orthorhombic AlZn2ZrHf (Amm2) / DFT-r2SCAN / imaginary dielectric function ε_2 (interband only) at 3 eV 14 / imaginary dielectric function ε_2 (interband only) at 5 eV 11
Ca5Ag4Au (P4/mmm) / DFT-r2SCAN / worst-axis ρ_0λ 10.3 ×10⁻¹⁶ Ω m²
tetragonal IrNi2ScB (P4/mmm) / DFT-r2SCAN / scandium 3d density of states at the Fermi energy per eV per scandium atom 0.20 / nickel 3d density of states at the Fermi energy per eV per nickel atom 0.46 / iridium 5d density of states at the Fermi energy per eV per iridium atom 0.32 / boron 2p density of states at the Fermi energy per eV per boron atom 0.25
trigonal CoTeSe (P3m1) / r2SCAN+rVV10 / Se 4p orbital occupancy per atom 4.4 / occupied Se 4p band centre relative to E_F -3.58 eV